Simulation summary

Calculations on HgZn₃STe₃ (P3m1) (+2.4% (10-10) biaxial strain, out-of-plane dimension fixed) with r²SCAN yield an average nearest-neighbor distance ⟨d_NN⟩ of 2.593 Å, a shortest S nearest-neighbour distance of 2.364 Å and a largest S–ligand distance in the first coordination shell of 2.606 Å.
With r²SCAN, we obtain for TiTa₃Si₂ (Fmm2) ((001) in-plane biaxial strain of +0.5%) (remark: without LO-TO splitting) a highest optical phonon frequency at Γ of 431 cm-1.
Calculations on ZrTi₂ZnIn₂ (I4/mmm) with GGA-PBEsol yield a min. optical phonon freq. at Γ (imag. as negative) of 76.58 cm-1.
With r²SCAN, we obtain for BaMnZnF₆ (P312) a cell volume per atom of 16.0 Å³/atom.
With HSE, we obtain for Pb4Te4SeS (P2/m) a calculated E_gap of 0.00 eV.
With BEEF-vdW, we obtain for MoReSi (P-62m) a cell volume per atom of 14.3 Å³/atom.
With GGA-PBEsol, we obtain for Sn₇Ge (Cm) (remark: without LO-TO splitting) a highest optical phonon frequency at Γ of 207 cm-1.
With HISS, we obtain for TiNbRu₃Al (Amm2) a cell volume per atom of 14.3 Å³/atom.